First-principles data

- In2SnO5 in Cmcm, (001) surface, 15.7 Å film: PBEsol surface formation energy 1.11 J/m²
- 1T-PtSe2, yttrium dopant on a platinum site (Y_Pt), 1/9 substitution: r2SCAN density of states within about 0.4 eV of the Fermi energy 0.230 states/eV per atom
- MgIr8 in I4/mmm, tetragonal, (110)-oriented surface, 11.5 Å thick layer: MVS density of states within about 0.2 eV of the Fermi energy 0.996 states/eV per atom
- CoAuIn in P3m1, (11-20) surface, 4.4 Å film: PBEsol+SOC density of states within about 0.2 eV of the Fermi energy 0.985 states/eV per atom, highest spin magnetic moment among all atomic sites 1.653 μB, maximum magnitude of the site-projected orbital moment 0.095 μB
- Fe5Pt in R-3m: MACE-MPA-0 (machine-learned potential) (remark: not the ground state; doubtful: it relaxed to a cell whose proportions differ from the given one's by over 8%; without LO-TO splitting) maximum zone-center phonon frequency (no LO-TO splitting) 237 cm⁻¹
- Cd3ZnS4 in R3m, (11-20) surface, 6.0 Å film: HISS theoretical direct band gap 3.298 eV
- IGZO in R3m, Er-for-In substitution, substituted fraction x = 1/4: HSE06 theoretical electronic gap between occupied and empty levels 3.262 eV, total spin moment per cell 3 μB, highest spin magnetic moment among all atomic sites 2.952 μB
- Ti4Nb4Rh in I4/mmm, neutral Ti vacancy, 27-atom cell, from the pure elements: OFR2 (remark: doubtful: it includes the strain energy of another functional's geometry) E_form 2.87 eV
- InSnAu4Sb2Bi4 in Pm, monoclinic: HSEsol cell volume per atom 26.4 Å3/atom
- Ti5Te4 in I4/m: vdW-DF3-opt1 theoretical bandgap energy 0.00 eV
- MgZn2Se3 in I-4m2, tetragonal, neutral vacant selenium site (Va_Se) (next to 4 Zn), calculated in a cell of 30 atoms: LDA theoretical largest energy gap near the Fermi level 1.651 eV, theoretical electronic gap between occupied and empty levels 1.651 eV
- Zr5Te4 in I4/m, tetragonal, (001)-oriented surface, 5.7 Å thick layer: LDA (remark: doubtful: it includes the strain energy of another functional's geometry) surface formation energy 1.35 J/m²
- chalcopyrite AgAlTe2, ruthenium dopant on a silver site (Ru_Ag), x_Ru = 25%: r2SCAN theoretical largest energy gap near the Fermi level 0.276 eV, theoretical electronic gap between occupied and empty levels 0.000 eV; vs lab value: undoped AgAlTe2 (chalcopyrite, I-42d): band gap = 2.27 eV (direct)
- AuCrTe2 in R-3m, rhombohedral, (11-20)-oriented surface, 9.9 Å thick layer: LDA density of states within about 0.2 eV of the Fermi energy 0.276 states/eV per atom, spin polarization ratio near the Fermi energy 69.04 %, highest spin magnetic moment among all atomic sites 3.486 μB
- beta-AgAlO2, zirconium dopant on an aluminum site (Zr_Al), 1/8 substitution: PBEsol theoretical largest energy gap near the Fermi level 0.660 eV, theoretical electronic gap between occupied and empty levels 0.000 eV; vs lab value: undoped AgAlO2 (orthorhombic β, Pna21): band gap = 2.95 eV
- YMoN3 in Ama2, (010) surface, 14.4 Å film: PBEsol surface formation energy 0.98 J/m²
- AgCu9 in P4/m, tetragonal, (110)-oriented surface, 12.2 Å thick layer: r2SCAN work function 4.30 eV
- 4Hb-TaS2, vanadium dopant on a tantalum site (site 1 of 2), 1/12 substitution: r2SCAN+D3(BJ) energy of substitution 0.14 eV
- Mg2Pd5Ag3Au2 in Cm, monoclinic: r2SCAN mean bond length at the Au site for 12-fold coordination 2.833 Å, mean bond length at the Ag site for 12-fold coordination 2.844 Å
- CsIn3 in F222, orthorhombic, lead dopant on an indium site (Pb_In) (6-fold site), 1/18 substitution: r2SCAN+rVV10 energy of substitution 0.46 eV
- Ca2NiWO6 in P21/c, monoclinic: PBEsol formation energy per atom -2.39 eV/atom
- ordered CdS0.2Se0.2Te0.6 in P1, triclinic, indium dopant on a cadmium site (In_Cd) (next to 1 S, 2 Se and 1 Te), 1/15 substitution: LDA theoretical electronic gap between occupied and empty levels 0.000 eV
- MnBiS2Cl in Pnma, orthorhombic: r2SCAN+rVV10 (remark: not the ground state) highest spin magnetic moment among all atomic sites 4.535 μB
- SrZnGa2 in Cmcm, orthorhombic, (001)-oriented surface, 13.4 Å thick layer: PBEsol work function 2.29 eV